Calculated properties

compound & space group & method & result \\
\hline
Ti$_4$WSi$_3$ & I4/mcm, No. 140 & PBE & cell volume per atom 15.2 Å3/atom \\
TlCrF3 & I4/mcm & r2SCAN & heat of formation -2.43 eV per atom \\
Cu2MnSiSe4 & Pc & r2SCAN+rVV10 & heat of formation -0.49 eV per atom \\
PbMg(CO3)2 & R-3 & DD-RSH-CAM with spin-orbit coupling & computed minimum direct energy gap less the fundamental gap with the dielectric-dependent range-separated hybrid DD-RSH-CAM 0.13 eV \\